Simulation summary

When orthorhombic ordered Sr0.5Ca0.5IrFeSn2 (C222) is calculated with HSE06 (remark: not the ground state), the net moment is 0.70 μB per atom. We ran HSE06+BSE on rhombohedral LiLuSi2O6 (R-3) (remark: doubtful) and found that its binding energy of the lowest direct exciton is 1.538 eV, its energy of the lowest bright exciton is 5.275 eV and its refractive index at 589 nm with excitons is 1.869. When tetragonal BaGa3Si (I4mm) is calculated with PBEsol, the density of states within about 0.4 eV of the Fermi level is 0.267 states/eV per atom, the shear modulus (Hill average) is 41.59 GPa, the Young's modulus (Hill average) is 101.3 GPa, the elastic constant C11 is 101.1 GPa, the elastic constant C12 is 43.21 GPa and the elastic constant C13 is 35.68 GPa. When Cd3HgMn2Te6 (P3m1) is calculated with CAM-B3LYP (remark: not the ground state), the net moment is 0.83 μB per atom.